## monoclinic Na₃BP₂ (P2₁/c), Na-site vacancy, site 4e at 0.22 0.03 0.39
r2SCAN with HSE06 band edges results
remark: further charges may be stable
unpaired electrons (charge 0): 1
unpaired electrons (charge -1): 0.00

## monoclinic NaZnPO₄ (P2₁/c), Mn replacing Zn
r2SCAN with HSE06 band edges results
unpaired electrons (charge +2): 3
unpaired electrons (charge +1): 4
unpaired electrons (charge 0): 5

## Sc6S5 (C2/m), (10-1) surface, ending in Sc6S5 over Sc6S5
r²SCAN results
tensile surface stress averaged over directions: 1.9 N/m

## monoclinic WO₃ (P2₁/c), Zn at an interstitial site, in the growth that favours it most
r2SCAN with HSE06 band edges results
remark: further charges may be stable
formation energy with Fermi level at valence band top (charge +2): -4.76 eV
formation energy with Fermi level at valence band top (charge +1): -1.74 eV
formation energy with Fermi level at valence band top (charge 0): 1.33 eV